Simulation summary

Crystal & Space group & Case & Method & Conduction band minimum below the vacuum level [eV] \\
\hline
TeSe(100) slab & C2, No. 5 & 22.3 Å thick film & PBE & 4.67 \\